Calculated properties

Crystal & Space group & Functional & Density of states within about 0.4 eV of the Fermi level [states/eV per atom] & Spin polarisation near the Fermi level [%] & Largest spin moment on one atom [μB] \\
\hline
Fe$_{7}$Co$_{5}$Ni$_{2}$ & P4/mmm, no. 123 & r²SCAN+rVV10 & 0.675 & -59.41 & 3.177 \\